First-principles data

The (001) surface of chalcopyrite CdSnP2 in I-42d was studied in r²SCAN, where its surface energy equals 0.72 J/m².

Pd4 Te1 in Fdd2, orthorhombic was studied in r²SCAN, where its shear modulus equals 22 GPa and its Young's modulus equals 62 GPa.

Y3Cu4Si4 in Immm was studied in r²SCAN, where its density equals 5.72 g/cm³, its energy above competing phases equals 13 meV/atom, its cohesive energy equals 4.92 eV/atom and its states at Fermi level equals 0.20 per eV per atom.

The (103) surface of La5Bi4Se in Immm was studied in r²SCAN+rVV10, where its surface energy equals 0.80 J/m².

Within r²SCAN, Cu2 Pb1 Tm2 in P4/mbm, tetragonal (remark: 4f moments left out) is found to have a magnetic moment of 0.00 μB per atom.

The (100) surface plane of In1 O1 Pr3 in Pm-3m, cubic was studied in r²SCAN (remark: on the Pr2O side of (100), with the saddle 1.01 eV below the gas), where its barrier to splitting gaseous N2 in r2SCAN equals 0.00 eV.

As measured, ThSi2 (I41/amd) has a formation enthalpy of -42 kcal/mol (Cc (tetragonal, α), 298 K). ThSi2 in I41/amd was studied in r²SCAN, where its formation energy equals -0.61 eV per atom.

Within r²SCAN, B1 Bi3 O9 Te1 in P6<sub>3</sub>, hexagonal is found to have a magnetic moment of 0.00 μB per atom.

AgCuAl2S4 in I-42m was studied in HSE, where its formation energy equals -0.91 eV per atom.

The (110) surface plane of Cd2 Cu1 In1 Se4 in I-42m, tetragonal was studied in r²SCAN+rVV10, where its surface energy equals 0.51 J/m².

Within r²SCAN, the (100) surface plane of Nd4 O4 Se3 in Amm2, orthorhombic is found to have an adsorption energy of whole H2 in r2SCAN of -0.12 eV.

Within r²SCAN, Hf1 O1 Zr1 in P-31m, trigonal is found to have a volume of 15.6 Å³ per atom.

Within r²SCAN, Co1 S16 Se16 Y15 in P1, triclinic is found to have a bulk modulus of 44 GPa.

Within r²SCAN, O2 Pb1 Sc2 in I4/mmm, tetragonal is found to have a shear modulus of 31 GPa and a Young's modulus of 82 GPa.

Within r²SCAN, Co1 Fe1 S8 Ti4 in P-1, triclinic is found to have a bulk modulus of 75 GPa.

The (20-1) surface of Tb2PtZn in P21/m was studied in r²SCAN, where its work function equals 3.16 eV.

Within GGA-PBEsol, Cu1 Ga16 Pb7 Se16 Te16 in C2, monoclinic is found to have a magnetic moment of 0.00 μB per atom.

Within r²SCAN, the (11-21) surface plane of Ca1 Pb1 Pd1 in P-62m, hexagonal (remark: on the PdPb side of (11−21), S next to Ca, H to Pd) is found to have a barrier to splitting adsorbed H2S in r2SCAN of 0.08 eV and a transition-state energy for splitting H2S in r2SCAN of -0.483 eV.

Within r²SCAN, the (103) surface plane of Ag1 Mg2 Pd1 in P4/mmm, tetragonal is found to have a work function of 3.89 eV.

Within r²SCAN, the (001) surface plane of bismuth orthoniobate (BiNbO<sub>4</sub>) in P-1, triclinic is found to have an ionization energy of 7.06 eV.

Within r²SCAN+rVV10, Hf5 N5 Sc1 in C2/m, monoclinic is found to have a density of 12.21 g/cm³, an energy above competing phases of 31 meV/atom, a cohesive energy of 7.50 eV/atom and a states at Fermi level of 0.34 per eV per atom.

Within r²SCAN, sodium erbium tetrafluoride (NaErF<sub>4</sub>) in I4<sub>1</sub>/amd, tetragonal is found to have a formation energy of -4.03 eV per atom.

Within r²SCAN, the (015) surface plane of B4 V3 in Immm, orthorhombic is found to have a work function of 4.73 eV.

CdZnGe2As4 in I-4 was studied in HSE, where its calculated least direct gap equals 0.79 eV and its calculated band gap with spin-orbit coupling equals 0.70 eV.